Computed values

Q: What does r2SCAN give for interstitial C at the coincidence interface of Si-terminated NiSi2(111) with Ti-terminated TiN(111) (A = 0.88 nm² per solute, coincidence lattice of 7:12 surface meshes, azimuthal rotation 10.9°, TiN strained by -2.8% and -2.8%) (remark: this method missed its lab check; an idealized interface, with no sites tried inside the TiN; the conductor would break within itself first)?
A: The Rice-Wang change in cleavage work per impurity atom (negative when embrittling), impurity left on the TiN side of the cleaved interface is -0.98 eV and the solute effect on work of separation, ΔW_sep per unit area, solute on the TiN cleavage surface is -0.18 J m⁻².

Q: What does RPBE give for C_Si at the (131) twin boundary in C54 TiSi2 (one solute atom per 0.73 nm², Miller indices for the setting with short a, intermediate b and long c) (remark: not checked against measurements)?
A: The change in ideal work of separation per segregant atom, Rice-Wang thermodynamic model, segregant remaining at its as-fractured site (negative if embrittling) is 0.13 eV.